Calculations on a neutral In-on-Sb antisite defect in CoNiInSb [Pmma] (vs. pure elements, 32 atoms/cell) with HSE (remark: doubtful: it includes the strain energy of another functional's geometry) yield an energy of formation of 0.4 eV.
Calculations on a neutral vacancy on the Pt sublattice in ZrTa2Pt2Se10 [P-3m1] (vs. pure elements, 45 atoms/cell) with OFR2 (remark: doubtful: it includes the strain energy of another functional's geometry) yield an energy of formation of 3.3 eV.
With r2SCAN+D3(BJ), we obtain for a neutral vacancy on the Cd sublattice (site 1 of 2) in CdO [P6_3mc] (O-rich case, periodic cell with 32 atoms) (remark: doubtful: it includes the strain energy of another functional's geometry) an energy of formation of 3.4 eV.
Calculations on a neutral Pd vacancy in La2Pd6Zn [P-3m1] (27-atom cell, from the pure elements) with SOGGA11 (remark: doubtful: it includes the strain energy of another functional's geometry) yield an energy of formation of 1.3 eV.